DFT results

- bare Ir(111), O atom (bonded to C, and to Ir of the surface; accepting an H bond from O) of intact adsorbed hexafluoroacetylacetone (enol), coverage 0.98 per nm²: PBEsol ΔSCF on r2SCAN+rVV10 geometries (remark: its lab check passed, but had no case like this) Fermi-referenced O 1s XPS binding energy calibrated to a single measured peak 530.63 eV
- oxygen interstitial defect in a-Ga-Zn-O, Ga/Zn = 1/1, site relaxing to an O–O peroxide dimer in the 0 charge state, with neighbors Ga at 1.88 Å and Zn at 1.99 Å on one end, two Zn at 1.98 and 1.98 Å on the other: r²SCAN (remark: a learned potential made the glass; not checked against measurements, and a related check on crystals missed; a single hole may be bound too weakly; one site in one model) effective electron correlation energy (U) -0.34 eV
- amorphous InGaZnO4 (cooled at 3 K/ps), O atom (neighbours Ga at 1.88 Å (which has 4 O), Ga at 1.94 Å (4 O), Zn at 2.18 Å (4 O), In at 2.31 Å (5 O); 2.68 Å from the defect) at an O vacancy (charge +2; the missing O was bonded to 1 In, 2 Ga and 1 Zn; nearest metals In at 2.2 Å, Zn at 2.4 Å, Ga at 2.5 Å, Ga at 2.8 Å and In at 3.1 Å), 1 eV broadening, energy scale calibrated to ZnO's measured peak: r2SCAN with a full core hole (remark: not checked against measurements; a learned potential made the glass) σ_peak (O K-edge absorption, 1st of 3 peaks) 1.24 Mb, absolute height of the 2nd of 3 peaks in the oxygen K-edge absorption spectrum 0.78 Mb, maximum cross-section of the 3rd of 3 peaks in the O K-edge absorption spectrum 0.41 Mb
- amorphous gallium-zinc oxide (2:1 Ga:Zn), Ga atom (bonded to 4 O; 3.40 Å from the defect) (the higher in coupling of 2 such) at an O vacancy holding two H (charge 0; as two H on metals; the missing O was bonded to 3 Ga; nearest metals Ga at 1.9 Å, Ga at 2.0 Å, Ga at 2.4 Å, Ga at 3.3 Å and Ga at 3.4 Å): HSE06 on r2SCAN geometries (remark: such values missed their lab check; a learned potential made the glass) C_Q(⁷¹Ga) 11.5 MHz
- single Mo atom on freestanding 1T-SnS2 monolayer with one S vacancy in the top S layer, at the first-order saddle point of the penetration path: r2SCAN+rVV10 (remark: the highest hop lies on one face, not in the crossing) out-of-plane position relative to the sheet centre plane 1.78 Å, Bader partial charge of molybdenum 0.84 e, Hirshfeld atomic spin moment, Mo 2.45 Bohr magnetons, total magnetic moment 2 Bohr magnetons, d_min(Mo–S) 2.33 Å, d_min(Mo–Sn) 2.72 Å
- amorphous HfF4, reaction Hf(C2H5)* + 3 F* → Hf vacancy + HfF3(C2H5)(g) at a top Hf atom (originally bonded to 6 F), 1.39 nm² cell: r2SCAN+rVV10 (remark: not checked against measurements; one site of one small amorphous model) energy cost of releasing the etch product from the surface into the gas phase 2.96 eV
- amorphous SiO2 with an OH coverage of 4.1 nm⁻², etch step (*O)2SiF2 + HF(g) + HF(g) → (*O)SiF3 + *OH + HF(g) (HF breaking the Si-O back bond, with a second HF as the proton's relay; once the site has reacted with 1 HF), initial Si site coordination: 2 F at 1.57/1.57 Å + 2 O at 1.61/1.61 Å, A_cell = 1.45 nm²: ωB97M-V//r2SCAN+rVV10 (remark: not checked against measurements; one patch of a glass that a learned potential made; one site of one small amorphous model; the surface is metastable, as it has a lower form) total binding energy of the two co-adsorbed molecules before reaction (negative if bound) -1.11 eV, reaction energy at infinite separation of both reactants and products -0.52 eV, reaction energy ΔE = E(separated products) − E(separated reactants), best site found -0.58 eV, energy of the adsorbed products relative to the separated reactants, before desorption -0.84 eV, desorption energy of the gaseous reaction product 0.32 eV
- a free-standing (110) film of 7 cation layers cut from tetragonal (P42/nmc) Hf0.5Zr0.5O2, indexed on a 3.6 × 3.6 × 5.2 Å cell, Hf and Zr in alternate planes, bare: r2SCAN+rVV10 (remark: not checked against measurements; the film left that phase as it relaxed, and what it became depends on the search) mean metal–ligand bond distance ⟨d⟩ in metal layer 7 numbered from the termination with the higher vacuum level 2.058 Å
- otherwise clean Si0.5Ge0.5(001)(2×1) of an unrelaxed epilayer lattice-locked to silicon, −2.0% biaxial strain, reaction SiH3* → SiH2* + H* (decomposition of an adsorbed fragment; the group's H moves to a surface Si atom that is three or more bonds from its site, and its Si atom bonds to a surface Ge atom that is two bonds from its site) at the two atoms of one dimer (Si-SiH3 and Si-H), A = 2.36 nm² per surface cell: r2SCAN+rVV10 (remark: a state with two lone dangling bonds may have a lower, spin-polarized form; one random arrangement of the alloy; the reference surface relaxed to a lower form) change in the calculated reaction energy on including ZPE 0.01 eV
- single ruthenium adatom on W(110) whose surface layer is a quarter Mg: transition-state theory on r2SCAN+rVV10 (remark: not checked against measurements; the added element's arrangement is assumed; the prefactor is assumed, and may be tenfold off) surface exchange rate per path for the adatom at 25 °C 1.3e-22 s⁻¹, surface exchange rate per path for the adatom at 100 °C 1.1e-15 s⁻¹, surface exchange rate per path for the adatom at 250 °C 8.7e-08 s⁻¹, surface exchange rate per path for the adatom at 400 °C 0.0021 s⁻¹
- 4H-silicon carbide [P6_3mc], Fe incorporated on the Si sublattice (Fe_Si), 4H, Si(h) site, charge state -1, 5 unpaired electrons, free-carrier scattering neglected, defect concentration 1×10²⁰ cm⁻³: r2SCAN + T-matrix and Boltzmann transport (remark: this method missed its lab check on dopants that give free carriers; leaves out scattering by the defect's spin or reorientation) mean rate of pure mass-difference scattering of phonons by defects at 2 THz 0.076 ns⁻¹, mean rate of pure mass-difference scattering of phonons by defects at 3 THz 0.44 ns⁻¹, mean rate of pure mass-difference scattering of phonons by defects at 4 THz 1.8 ns⁻¹, mean rate of pure mass-difference scattering of phonons by defects at 6 THz 22 ns⁻¹, mean rate of pure mass-difference scattering of phonons by defects at 8 THz 100 ns⁻¹, mean rate of pure mass-difference scattering of phonons by defects at 12 THz 46 ns⁻¹
- adsorbed BH3 on unpassivated Si(100) with a p(2×2) buckled-dimer reconstruction, intact molecule, surface coverage 0.85 nm^-2: r2SCAN+rVV10 (remark: partly dissociated, with a bond stretched by over 18%) surface deformation energy 0.23 eV, ΔE_def of the adsorbate 1.88 eV, interaction term of the adsorption energy, with adsorbate and surface in their deformed geometries -4.30 eV, non-local van der Waals contribution to the adsorption energy -0.11 eV, zero-point energy change upon adsorption (ΔZPE) 0.08 eV, highest adsorbate harmonic frequency 2626 cm-1
- In-Ga-Zn oxide (amorphous, 1:4:1 metal atomic ratio), O atom (bonded to 2 Ga and 1 Zn; 3.36 Å from the defect) at an O vacancy (charge 0; the missing O was bonded to 1 In and 1 Ga; nearest metals Ga at 1.6 Å, In at 1.7 Å, Ga at 2.8 Å, Zn at 3.0 Å and Ga at 3.7 Å): HSE06 on r2SCAN geometries (remark: such values missed their lab check; a learned potential made the glass) ¹⁷O QCC (C_Q) 6.05 MHz
- dissociation of adsorbed C2 into 2 C adatoms on Al-terminated RuAl(100): harmonic transition-state theory on optB88-vdW//rev-vdW-DF2 (remark: the same calculation in rev-vdW-DF2 missed its lab check on barriers) log10(kf/s⁻¹) at 200 °C -11.8, log10(kf/s⁻¹) at 300 °C -7.5, log10(kf/s⁻¹) at 400 °C -4.5, lg(k_rev/s⁻¹) at 300 °C, site-normalised, unit coverages 2.5
- gas-phase ligand exchange Cu(acac)2 + AlH(CH3)2 → CuH(acac) + Al(acac)(CH3)2, acac: acetylacetonate: PW6B95-D3(BJ)//ωB97X-D3(BJ) (remark: not checked against measurements) enthalpy of reaction at 298 K -109.0 kJ/mol
- dissociation of adsorbed SiH3N(CH3)2 into adsorbed SiH2N(CH3)2 and H on CH2CHCH2-precovered Ni/Si-terminated NiSi(111) (1.7 CH2CHCH2/nm²), in-plane cell area 1.16 nm²: optB88-vdW//rev-vdW-DF2 (remark: the same calculation in rev-vdW-DF2 missed its lab check on clean surfaces' barriers; an adsorbed state may be short-lived) forward barrier Ea,fwd, referenced to the adsorbed reactant 0.06 eV
- beta-Si3N4 [P63/m], interstitial C, charge -2, on the N site with 3 Si at 1.73 to 1.74 Å: r²SCAN q_Bader(N) averaged over 2 atoms 2.6 Å from the defect center -2.29 e, Bader charge of one N atom 2.7 Å from the defect center -2.31 e, Bader charge of one N atom 2.8 Å from the defect center -2.30 e, Bader charge of one N atom 3.0 Å from the defect center -2.23 e, Bader charge of one Si atom 3.0 Å from the defect center 3.08 e, q_Bader(N) averaged over 2 atoms 3.4 Å from the defect center -2.31 e
- gaseous In(NH2)3, name: triamidoindium: ωB97X-D3(BJ) In Hirshfeld charge 0.70 e, stockholder (Hirshfeld) charge on each amido group -0.23 e
- yttrium-doped Al0.67Sc0.33N, hexagonal BN-like polymorph with planarity enforced, 8.33% cation-site doping, in-plane lattice fixed to that of wurtzite (0001) at +3% biaxial strain, one Al28Sc16Y4N48 special quasirandom structure: LDA (remark: not checked against measurements) total energy relative to the wurtzite-structure film 40.2 meV per formula unit
- adsorbed Si atom on Si-terminated Ta2Si(211) (CuAl2 structure), ideal bulk termination: r²SCAN (remark: not checked against measurements; another, rearranged cut of this plane is lower; this ideal face wouldn't be stable in equilibrium) Vineyard pre-exponential factor of the jump rate along [-111] 15 THz, imaginary frequency at the top of the migration barrier along [-111], given as a positive number 3.5 THz
- gaseous ZnBr, name: zinc monobromide: ωB97X-D3(BJ) Zn Hirshfeld charge 0.31 e, Br Hirshfeld charge -0.31 e, Hirshfeld spin population ρ_spin(Zn) 0.83, Hirshfeld spin population ρ_spin(Br) 0.17
- reaction Ru(EtCp)(dmpd)* → Ru(cyclo[C(CHCH3)CHCHCHCH])(dmpd)* + H* on Ru(0001), dmpd: 2,4-dimethylpentadienyl: optB88-vdW//rev-vdW-DF2 (remark: the same calculation in rev-vdW-DF2 missed its lab check; an adsorbed state has a lower form, perhaps behind a barrier) forward barrier Ea,fwd, referenced to the adsorbed reactant 0.43 eV
- gas-phase ion-pair formation e⁻ + InH3(SMe2) → InH3⁻ + Me2S⁺ + e⁻: CCSD(T)//ωB97X-D3(BJ) (remark: not checked against measurements) thermochemical reaction threshold ΔE(0 K) 8.75 eV
- gaseous GaH2⁺, singlet, cation of: gallium dihydride: ωB97X-D3(BJ) ZPVE 0.356 eV